Calculated properties

r²SCAN predicts that the (201) surface of CoTi2S4 (space group C2/m) has a surface energy of 0.6 J/m2.

r²SCAN predicts that the (152) surface of CdZn4Se4S (space group Imm2) has a surface energy of 0.4 J/m2.

r2SCAN+rVV10 predicts that the (100) surface of Zn2SiTe4 (space group I-42m) has a surface energy of 0.4 J/m2.

r2SCAN+rVV10 predicts that the (110) surface of Li2CaI4 (space group Cmmm) has a surface energy of 0.2 J/m2.

r²SCAN predicts that the (114) surface of CaBeO2 (space group I-42d) has a surface energy of 0.9 J/m2.

r²SCAN predicts that the (111) surface of Ca6Zn2N (space group Fm-3m) has a surface energy of 0.6 J/m2.

r²SCAN predicts that the (11-1) surface of Fe13Ge2 (space group C2/m) has a surface energy of 2.4 J/m2.

r²SCAN gives the (112) surface of TaCoB2 (space group Pnma) (NSP calculation) a surface energy of 3.2 J/m2.

r²SCAN gives the (101) surface of Ni4GeB (space group P21/m) (NSP calculation) a surface energy of 1.8 J/m2.

r2SCAN+rVV10 gives the (11-20) surface of Li3Au2In3 (space group R3m) a surface energy of 0.8 J/m2.

r²SCAN predicts that the (113) surface of Ni5GaAs (space group P4/mmm) (NSP calculation) has a surface energy of 1.9 J/m2.

r²SCAN predicts that the (2-1-11) surface of chromium(III) selenide (Cr2Se3) (space group P-31c) has a surface energy of 0.8 J/m2.

r²SCAN predicts that the (10-10) surface of w-boron nitride has a surface energy of 2.2 J/m2.

r²SCAN predicts that the (20-1) surface of Ga4TiO8 (space group C2/m) has a surface energy of 0.8 J/m2.

r²SCAN gives the (041) surface of Ti2NbSi (space group Cmcm) a surface energy of 2.4 J/m2.

r²SCAN predicts that the (11-2) surface of KBPO4F (space group Cc) has a surface energy of 0.7 J/m2.

r²SCAN predicts that the (011) surface of Ca(N3)2 (space group Fddd) has a surface energy of 0.2 J/m2.

r²SCAN predicts that the (131) surface of FePt5 (space group Cmmm) has a surface energy of 1.8 J/m2.

r²SCAN predicts that the (001) surface of MgZrN2 (space group I41/amd) has a surface energy of 1.3 J/m2.

r²SCAN gives the (11-20) surface of Rb2LiAlH6 (space group P-3m1) a surface energy of 0.4 J/m2.

r²SCAN gives the (013) surface of HgIn2Te2 (space group P21/m) (remark: perhaps lowered by a distortion) a surface energy of 0.2 J/m2.

r²SCAN gives the (110) surface of Cd3MnS4 (space group P-43m) a surface energy of 0.5 J/m2.

r2SCAN+rVV10 gives the (110) surface of anti-K2NiF4-type Ba4Sb2O a surface energy of 0.6 J/m2.

r2SCAN+rVV10 predicts that the (100) surface of antimony telluride (Sb2Te3) (space group Pnma) has a surface energy of 0.2 J/m2.